* non-crystalline In–Ga–Zn oxide with [In]:[Ga]:[Zn] = 1:1:2, O atom (bonded to 2 In, 1 Ga and 1 Zn; 3.65 Å from the defect) at interstitial H (charge -1; as a hydroxyl; nearest metals Ga at 2.5 Å, Zn at 2.8 Å, In at 2.9 Å, Ga at 3.0 Å and Zn at 3.3 Å): LAK on r²SCAN geometries (remark: such values missed their lab check; a learned potential made the glass; metals trap two of the electrons, and in HSE06 such forms are almost never as stable as charge +1; includes a lasting rearrangement of the glass) C_Q(¹⁷O) 1.54 MHz
* bare Mo(110) surface, H2 adsorbed on a full inhibitor layer of chlorotrimethylsilane (bound by SiMe3Cl → SiC3H9* + Cl*; 2.0 per nm²), 1.54 nm² surface unit cell: transition-state theory on optB88-vdW//r²SCAN+rVV10 (remark: r2SCAN+rVV10 missed its lab check on layers' densities and losses) log10 of the rate constant for non-dissociative desorption in s⁻¹ at 350 °C 13.1, log10 of the rate constant for non-dissociative desorption in s⁻¹ at 450 °C 13.1
* a shorted capacitor of wurtzite GaN (0001) between N-ended HfN(111) electrodes, 8 cation planes thick, rock-salt HfN strained to fit the film, abrupt single-domain model: r²SCAN+rVV10 (remark: this method missed its lab check; an electrode reconstructed; sensitive to the k-mesh; a band edge is near the Fermi level in r2SCAN+rVV10, so carriers may spill into the film; includes any change in the interface's bonding) switching-induced shift of the electron injection barrier (P away from minus toward the electrode) -0.38 eV, n-type SBH difference between polarization states (away from minus toward the electrode, scaled to large film thickness) -0.37 eV, effective screening length of the metal–ferroelectric interface -0.012 angstrom
* bare Pt(111) surface, reaction Hf(NMe2)4 → Hf(NMe2)3* + NMe2* (Hf(NMe2)4 = tetrakis(dimethylamido)hafnium) at a full inhibitor layer of butanethiol (bound by BuSH → C4H9S* + ½ H2; 5.4 per nm²), less one molecule per cell,, lateral cell area 1.67 nm², under 10 Pa of gas: transition-state theory on rev-vdW-DF2//r²SCAN+rVV10 (remark: not checked against measurements; a surface atom is drawn up, over an unknown barrier; an unconfirmed saddle; the inhibitors move aside, over an unknown barrier; the product can fall back, so it assumes a further step that takes 1 s; with estimated vibrations) base-10 logarithm of the per-site net rate in s⁻¹ at 150 °C, assuming no competing reactions -40.0, base-10 logarithm of the per-site net rate in s⁻¹ at 250 °C, assuming no competing reactions -35.9, base-10 logarithm of the per-site net rate in s⁻¹ at 350 °C, assuming no competing reactions -33.0
* hydrogenated amorphous SiC with 42 atomic percent hydrogen (simulated as Si40C44H60), one Ar atom, bottleneck site of one supercell, within a ring formed by 9 Si and 9 C atoms, centred 1.56 Å from the closest atom of the undistorted network, shortest contact Ar···H = 2.09 Å: transition-state theory on r²SCAN+rVV10 (remark: not checked against measurements; the glass is a bond-switching model; uncertain by an order of magnitude or more; a real film may be far more permeable) log₁₀ gas permeability in mol·m/(m²·s·Pa), that cell, dilute limit, 25 °C -52.0, log₁₀ gas permeability in mol·m/(m²·s·Pa), that cell, dilute limit, 200 °C -38.0, log₁₀ gas permeability in mol·m/(m²·s·Pa), that cell, dilute limit, 400 °C -30.9
* the aqueous equilibrium [WOF(OH)2(H2O)2] + HF ⇌ [WOF2(OH)(H2O)2] + H2O: LC-ωPBE-D3(BJ)/SMD//B3LYP-D4 with no outer waters (remark: not checked against measurements, and ωB97M-V/SMD's mean absolute error on binding constants is 8.1 log units) log K value for the reaction at 25 °C 6.0
* β-silicon nitride, N-site vacancy (V_N), charge +2, spin 1/2, on the N site with 3 Si at a mean 1.73 Å, about Cs symmetry, nucleus: Si with 3 N at 1.68 Å, 3.5 Å from the atom with the most spin: r²SCAN on HSE06 geometries (remark: this charge is never the stable one) N↑ − N↓ in the atom's Voronoi cell 0.192 electrons
* hexagonal lanthanum oxide (No. 164), Zr atom occupying a La lattice site (Zr_La): r²SCAN with HSE06 band edges (remark: a charge may not be stable; a lower state may be missing; a further charge may be stable; this method missed its lab check) highest stable charge q 1 e
* the reaction Ti(C6H6)2* → Ti(C6H6)* + C6H6* on Al-terminated γ-TiAl(110): harmonic transition-state theory on optB88-vdW//rev-vdW-DF2 (remark: the same calculation in rev-vdW-DF2 missed its lab check on barriers; the saddle is mainly another motion than the bond's breaking) decadic logarithm of the forward rate coefficient in s⁻¹ at 200 °C 1.3, decadic logarithm of the forward rate coefficient in s⁻¹ at 300 °C 3.3, decadic logarithm of the forward rate coefficient in s⁻¹ at 400 °C 4.7, log₁₀(k_−1/s⁻¹), reverse step, per site with θ = 1 for each reacting adsorbate, T = 300 °C -10.5, reactive sticking coefficient at 300 °C (log10) -6.6
* unsupported 6-cation-layer HfO2 (001) slab cleaved from the monoclinic P21/c phase, 2×1 cell, bare, doped with 2 Al for Hf and 1 O vacancy per 53 Å² cell, dopants in the middle layers: r²SCAN+rVV10 (remark: not checked against measurements) mean effective coordination number (ECoN) of Al 4.5, ⟨d_bond⟩ of Al 1.836 angstrom, average q_Bader(Al) 2.50 e, d_min(Al–Al) 3.45 angstrom, distance from the O vacancy to the nearest Al atom 2.19 angstrom, average change in host bond vectors far from the dopant sites 0.06 angstrom
* BF(OH)⁺ → F⁺ + B(OH) in the gas phase: ωB97M-V//ωB97X-D3(BJ) (remark: not checked against measurements) energy of dissociation at 0 K 14.90 eV
* bare W(110), tetrakis(tert-butoxo)hafnium adsorbed on a full inhibitor layer of acetylacetone (enol) (bound by Hacac → C5H7O2* + ½ H2; 2.7 per nm²), 1.48 nm² cell: rev-vdW-DF2//r²SCAN+rVV10 (remark: not checked against measurements) non-dissociative adsorption energy (negative if bound) -0.71 eV
* the gas-phase dissociative ionization e⁻ + GaHF2 → GaF2⁺ + H + 2 e⁻: ωB97M-V//ωB97X-D3(BJ) (remark: not checked against measurements) thermochemical threshold E_th(0 K) 12.64 eV
* Pb2ZrTiO6 (PZT 50/50) (No. 160), Cr atom occupying a Zr lattice site (Cr_Zr): DD-RSH-CAM (remark: less sure for a partly filled d or f shell; a charge may not be stable; this method missed its lab check) E(2+/+) - E_VBM 0.34 eV, E_CBM - E(2+/+) 4.05 eV, E(+/0) - E_VBM 0.41 eV, E_CBM - E(+/0) 3.98 eV, E(0/-) - E_VBM 0.52 eV, E_CBM - E(0/-) 3.87 eV
* monoclinic P21/c polymorph of ZrO2 doped with yttrium (12.5% of metal sites, each cation plane normal to the polar phase's b axis filled before the adjacent one is started) and compensated by oxygen vacancies (3.12% of oxygen sites), fully relaxed Zr28Y4O62 supercell: DFT-LDA (remark: not checked against measurements; the polar phase is strongly distorted) ΔE relative to the polar Pca2_1 phase -2.2 meV per formula unit
* silicon-I, substitutional Mo impurity (Mo_Si), charge -1, spin 1/2, about D2d symmetry, nucleus: Si with 4 Si at 2.35 to 2.36 Å, 3.87 Å from the atom with the most spin, mean of 4 alike: DD-PBE0 on HSE06 geometries N↑ − N↓ in the atom's Voronoi cell 0.017 electrons
* CoSi2 (cobalt disilicide) (No. 225), isolated 0.61 nm thick (111) slab, slab of 6 atomic layers cleaved to leave Si 0.77 Å above the underlying Co plane on each face, upper face carrying an ordered array of 8.2 H adatoms per nm²: r2SCAN meta-GGA adsorption height of H relative to the highest film atom 0.96 angstrom, shortest H–Co adsorbate–substrate distance 1.58 angstrom, shortest H–Si adsorbate–substrate distance 1.73 angstrom
* TiN(100) (clean surface), reaction [C6H13S]* + Ru(tmm)(CO)3 → [C6H13S]Ru(tmm)(CO)2* + CO (Ru(tmm)(CO)3 = tricarbonyl(trimethylenemethane)ruthenium) at a full inhibitor layer of hexanethiol (bound by HexSH → C6H13S* + ½ H2; 5.6 per nm²), 1.78 nm² surface unit cell: rev-vdW-DF2//r²SCAN+rVV10 (remark: not checked against measurements; from a constrained structure, not a true saddle) transition-state energy referenced to the reactants at infinite separation 6.70 eV
* monoclinic Hf0.5Zr0.5O2, space group P21/c, doped with lead (3.12% of cation sites) and containing 1.56% compensating oxygen vacancies, unstressed, disorder represented by a single Zr16Hf15PbO63 quasirandom cell: r²SCAN+rVV10 (remark: not checked against measurements) ΔE relative to the polar Pca2_1 phase -24.0 meV per formula unit
* Si2H6* + I* → SiH3SiH2* + HI* on Cu(111): optB88-vdW//rev-vdW-DF2 (remark: the same calculation in rev-vdW-DF2 missed its lab check; an adsorbate has partly split; close to its periodic image, so may depend on the cell's size; only an estimate, as no saddle converged) reaction barrier referenced to the separately adsorbed reactants 1.57 eV
* gas-phase dissociative electron attachment e⁻ + Mo(PhEt)(CO)2 → Mo(PhEt)(CO)⁻ + CO, PhEt: ethylbenzene: B2GP-PLYP-D3(BJ)//ωB97X-D3(BJ) (remark: not checked against measurements) thermochemical threshold E_th(0 K) 1.35 eV
* a-InGaZnO4 (low density, 5.24 g/cc), O atom (neighbours Ga at 1.87 Å (which has 4 O), In at 2.03 Å (5 O), In at 2.19 Å (5 O); 2.39 Å from the defect) at an O vacancy (charge +2; the missing O was bonded to 1 In and 2 Zn; nearest metals Zn at 2.2 Å, In at 2.4 Å, Zn at 3.0 Å, Ga at 3.1 Å and Ga at 3.2 Å): r2SCAN meta-GGA (remark: such values missed their lab check; a learned potential made the glass; the sign means little, as η is near 1) C_Q(¹⁷O) -4.30 MHz, asymmetry parameter η of the electric field gradient tensor 0.98
* gas-phase reaction ZnH(OiPr) → Zn(OiPr) + H: ωB97M(2)//PBE0-D3(BJ) reaction enthalpy for bond cleavage at 298 K 340.4 kJ/mol
* rock salt silver fluoride, after r2SCAN structural relaxation: PBEsol + Boltzmann transport with a constant mean free path (remark: the same calculation in r2SCAN missed its lab check; it has a gap, or nearly one, in some functional, so may be no metal; the lattice has imaginary phonons at 295 K in one or more functionals) ordinary Hall coefficient R_0 in the weak-field limit at 295 K (negative for electron-like carriers) 23.7 ×10⁻¹⁰ m³/C